{"compound": "hexagonal AuBiIn", "space_group": "P6₃mc, #186", "method": "r2SCAN+rVV10", "average volume per atom [Å3/atom]": 26.2}
{"compound": "orthorhombic Mn₅Os", "space_group": "Cmmm, #65", "method": "DFT (PBEsol)", "remark": "doubtful", "bulk modulus B [GPa]": 180}
{"compound": "tetragonal Al₃As₂P", "space_group": "I-4m2, #119", "method": "M05-2X", "theoretical VBM–CBM gap [eV]": 4.01}
{"compound": "tetragonal AlKO₄Zn₂", "space_group": "I-42m, #121", "method": "DFT (LDA)", "average volume per atom [Å3/atom]": 11.8}
{"compound": "cubic NNi₃Sn", "space_group": "Pm-3m, #221", "system": "biaxially strained by +3% in the (111) plane, cell otherwise fixed", "method": "HISS", "density of states within about 0.2 eV of the Fermi energy [states/eV per atom]": 0.380, "energy relative to the unstrained structure [meV atom⁻¹]": 24.13, "⟨σ∥⟩ (tension positive) [GPa]": 10.68}
{"compound": "triclinic BaClN₂Sr", "space_group": "P-1, #2", "method": "DFT (PBEsol)", "density of states within about 0.4 eV of the Fermi energy [states/eV per atom]": 0.391, "modulus of rigidity (Hill average) [GPa]": 21.66, "polycrystalline Young's modulus (Hill) [GPa]": 56.12, "highest zone-center phonon frequency of the computed cell [1/cm]": 1302, "energy of mixing ΔE_mix (reference states: Sr₂N₂Cl and Ba₂N₂Cl, both in space group C2/c) [meV atom⁻¹]": 10.25, "polycrystalline Poisson's ratio ν (Hill average)": 0.295}
{"compound": "cubic NiPRh", "space_group": "F-43m, #216", "method": "SOGGA", "bulk modulus B [GPa]": 238}
{"compound": "tetragonal CsRb₃Te₂", "space_group": "P-4m2, #115", "method": "hybrid DFT (HSE06)", "theoretical VBM–CBM gap [eV]": 2.54}
{"compound": "monoclinic S₄SnTe", "space_group": "P2/m, #10", "method": "rVV10", "remark": "without LO-TO splitting", "top zone-centre optical mode [1/cm]": 301}
{"compound": "Na3Sr3AsSb2", "space_group": "P-62m", "method": "DFT (PBEsol)", "remark": "without LO-TO splitting", "top zone-centre optical mode [1/cm]": 203}
{"compound": "rhombohedral AlInO₆SnSr", "space_group": "R3, #146", "method": "r2SCAN+D3(BJ)", "average ε∞": 3.209, "direction-averaged n(0)": 1.791, "double refraction (ne − no)": -0.160}
{"compound": "half-Heusler GePtTi", "space_group": "F-43m, #216", "method": "SOGGA11", "average volume per atom [Å3/atom]": 17.9}